DFT results

ordered W0.5Mo0.5 [Cmmm, #65], (100) plane strained biaxially by +0.8% | EAM (force field) | lowest zone-center optical phonon frequency (negative if imaginary) 147.8 1/cm
ordered Sr0.5Ca0.5SnO3 [P4/mmm, #123] | rigid-ion Morse (force field) | lowest zone-center optical phonon frequency (negative if imaginary) -36.42 1/cm
Ag4Bi [Ccce, #68] | MACE-MPA-0 (machine-learned potential) | lowest zone-center optical phonon frequency (negative if imaginary) -48.01 1/cm
BiCaLi [F-43m, #216] | DFT (LDA) | lowest zone-center optical phonon frequency (negative if imaginary) 176.8 1/cm
LiOSTl [P4/nmm, #129] | PBE+D3(BJ) | lowest zone-center optical phonon frequency (negative if imaginary) -96.85 1/cm
Co3Cu4Ni [C2, #5] | EAM (force field) | lowest zone-center optical phonon frequency (negative if imaginary) 122.1 1/cm
N2Nb3O3 [Cmc21, #36] | MACE-MPA-0 (machine-learned potential) (remark: doubtful: it relaxed to a cell whose proportions differ from the given one's by over 8%) | lowest zone-center optical phonon frequency (negative if imaginary) 40.85 1/cm
ordered Si0.5Ge0.5 [R-3m, #166], uniaxial strain ∥ [11-20]: +2% | GFN1-xTB (tight binding) | lowest zone-center optical phonon frequency (negative if imaginary) 69.19 1/cm
NTa [P63/mmc, #194], under biaxial strain of -4.5% in the (0001) plane, other dimensions fixed | DFT-r2SCAN | lowest zone-center optical phonon frequency (negative if imaginary) 162.5 1/cm
Cd5HgSe5Te [P3m1, #156] | PET-OMat-S (machine-learned potential) | lowest zone-center optical phonon frequency (negative if imaginary) 18.48 1/cm
GeO4Zr [P-4m2, #115] | MACE-MPA-0 (machine-learned potential) | lowest zone-center optical phonon frequency (negative if imaginary) -68.99 1/cm
ordered In0.5Sc0.5N [P3m1, #156] | DFT-PBEsol | lowest zone-center optical phonon frequency (negative if imaginary) 121.3 1/cm | mean electronic dielectric constant ε∞ 6.930
BN [F-43m], -1% biaxial strain in the (001) plane | DFT-PBE | lowest zone-center optical phonon frequency (negative if imaginary) 1041 1/cm | mean electronic dielectric constant ε∞ 4.592 [experiment: unstrained BN (zincblende, F-43m): electronic permittivity = 4.5]
2H delafossite AgInO2 | PET-OMAD-S+D3(BJ) (machine-learned potential) | lowest zone-center optical phonon frequency (negative if imaginary) 23.53 1/cm
AsLiRh2 [Fm-3m, #225], pressure: 6 GPa | optB88-vdW | lowest zone-center optical phonon frequency (negative if imaginary) 170.8 1/cm
wurtzite CdTe | PBE+D3(BJ) | lowest zone-center optical phonon frequency (negative if imaginary) 21.90 1/cm
AlAs3Ga2 [Imm2, #44], +3% uniaxial deformation along [010], cell otherwise fixed | PET-OMAD-S (machine-learned potential) | lowest zone-center optical phonon frequency (negative if imaginary) 74.56 1/cm
NiPdSi2 [Pm, #6] | MACE-MPA-0 (machine-learned potential) | lowest zone-center optical phonon frequency (negative if imaginary) 89.47 1/cm
ordered Sn0.5Ge0.5O2, two-dimensional (2D) nanosheet | rigid-ion Morse (force field) | lowest zone-center optical phonon frequency (negative if imaginary) 124.4 1/cm
La2ScGaO6 [Fm-3m] | MACE-MPA-0 (machine-learned potential) | lowest zone-center optical phonon frequency (negative if imaginary) -244.9 1/cm
AlTaCSi [R3m] | PET-OMAD-S (machine-learned potential) | lowest zone-center optical phonon frequency (negative if imaginary) 157.9 1/cm
N3Nb2Ta [R32, #155], (0001) plane strained biaxially by -2% | DFT-PBEsol | lowest zone-center optical phonon frequency (negative if imaginary) 254.2 1/cm
BaCeNaO6P [F-43m, #216] | MACE-MPA-0 (machine-learned potential) | lowest zone-center optical phonon frequency (negative if imaginary) 79.37 1/cm
Ca6PAs3 [R-3m] | PET-MAD-S 1.6 (machine-learned potential) | lowest zone-center optical phonon frequency (negative if imaginary) 47.42 1/cm